Q: What does PBEsol give for vanadium at the Ta position in α-tantalum hemicarbide (substituted fraction x = 1/18)?
A: The substitution energy is 0.5 eV.

Task: estimate the MACE-MPA-0 (machine-learned potential) result for Cd at the Sb position (Cd_Sb) (site 4 of 4) in ordered Ba₀.₅Ca₀.₅Sb₂ in Pm (substituted fraction x = 1/16).
Answer: substitution energy 0.1 eV

Q: What does PET-OMat-S (machine-learned potential) give for Pb at the Ga position (Pb_Ga) in GaAlSbBi in P3m1 ((0001) biaxial strain ε∥ = +0.75% (ordered-cell indexing), 1 of 9 sublattice sites)?
A: The substitution energy is 0.7 eV.

Task: estimate the PET-OMat-S+D3(BJ) (machine-learned potential) result for S at the I position (S_I) (next to 2 Cd) in ordered Cd₀.₅Hg₀.₅I₂ in P4̄m2 (substituted fraction x = 1/16).
Answer: substitution energy 1.8 eV

Q: What does PBEsol give for Sn at the Ge position (Sn_Ge) (site 2 of 2) in Ge₂PbC₃ in P3m1 (substituted fraction x = 1/8)?
A: The substitution energy is 0.4 eV.

Q: What does PET-OMAD-S (machine-learned potential) give for P at the As position (P_As) (site 2 of 2) in Ga₅As₄Bi in Cm (substituted fraction x = 1/12)?
A: The substitution energy is -0.1 eV.

Task: estimate the r2SCAN result for Bi substituting for Zr in ZrGe2SiO8 in C2/m (1 in 4).
Answer: substitution energy 9.0 eV

Q: What does PBE+D3 give for P at the Se position (P_Se) (site 2 of 3) in BiSb₃Se₃Te₃ in Cm (substituted fraction x = 1/9) (remark: doubtful: it includes the strain energy of another functional's geometry)?
A: The substitution energy is 1.3 eV.

Q: What does PBE give for Nb at the Ti position (Nb_Ti) in TiSiO₄ (titanium orthosilicate) in Cmmm (substituted fraction x = 1/4) (remark: doubtful: it includes the strain energy of another functional's geometry)?
A: The substitution energy is 1.5 eV.

Task: estimate the r2SCAN+D3(BJ)-ATM result for Si at the Ga position (Si_Ga) in a sheet of GaTeCl (substituted fraction x = 1/12) (remark: doubtful: it includes the strain energy of another functional's geometry).
Answer: substitution energy 1.9 eV

Task: estimate the SevenNet-l3i5 (machine-learned potential) result for Se at the P position (Se_P) in barium manganese phosphide BaMn₂P₂ in I4/mmm (substituted fraction x = 1/10).
Answer: substitution energy 0.1 eV

Task: estimate the LDA result for Mg substituting for Ga in In2GaAs2Sb in P3m1 (1 in 4).
Answer: substitution energy -0.4 eV

Q: What does PBE give for Si at the In position (Si_In) in delafossite copper indium oxide in R3̄m (substituted fraction x = 1/7) (remark: doubtful)?
A: The substitution energy is -1.5 eV.

Q: What does r2SCAN give for Mo at the Hf position (Mo_Hf) in hafnium zirconium carbide HfZrC in Pmn2₁ (substituted fraction x = 1/8)?
A: The substitution energy is 0.8 eV.

Q: What does rev-vdW-DF2 give for P at the S position (P_S) (site 3 of 4) in hafnium tin sulfide HfSnS₄ in P3m1 (substituted fraction x = 1/16) (remark: doubtful)?
A: The substitution energy is 2.8 eV.

Task: estimate the PBEsol result for Ta at the W position (Ta_W) in double perovskite barium magnesium tungstate (substituted fraction x = 1/4) (remark: doubtful: it includes the strain energy of another functional's geometry).
Answer: substitution energy 0.0 eV

Q: What does PET-MAD-S 1.6 (machine-learned potential) give for Ba at the Y position (Ba_Y) (site 1 of 2) in yttrium scandium aluminum nitride Y₂Sc₂AlN₅ in R3m (substituted fraction x = 1/6)?
A: The substitution energy is 3.2 eV.

Q: What does r2SCAN give for Br at the Se position (Br_Se) in pyrite-type palladium diselenide (substituted fraction x = 1/16)?
A: The substitution energy is 0.3 eV.

Q: What does PBEsol give for Cr at the Ir position (Cr_Ir) in IrO₂ (iridium oxide) in Pa3̄ (substituted fraction x = 1/8) (remark: doubtful)?
A: The substitution energy is -3.2 eV.

Q: What does MS2 give for P at the Se position (P_Se) in WSSe in P3̄m1 (substituted fraction x = 1/8) (remark: doubtful: it includes the strain energy of another functional's geometry)?
A: The substitution energy is 1.4 eV.

Q: What does AM05 give for Sb substituting for Ge (next to 1 Ge and 3 Sn) in SnSi2Ge3 in P3m1 (1 in 12) (remark: doubtful: it includes the strain energy of another functional's geometry)?
A: The substitution energy is 0.7 eV.

Task: estimate the LDA result for vanadium at the Ti position in ordered Hf₀.₅Ti₀.₅Cl₄ in P2 (substituted fraction x = 1/4) (remark: doubtful: it includes the strain energy of another functional's geometry).
Answer: substitution energy 2.5 eV

Task: estimate the AM05 result for As substituting for Si in WGeSi in P4/nmm (1 in 8) (remark: doubtful: it includes the strain energy of another functional's geometry).
Answer: substitution energy 1.1 eV

Q: What does PET-OMat-S (machine-learned potential) give for Li at the Na position (Li_Na) in sodium niobium sulfide NaNbS₂ in P6₃/mmc (substituted fraction x = 1/8)?
A: The substitution energy is -0.2 eV.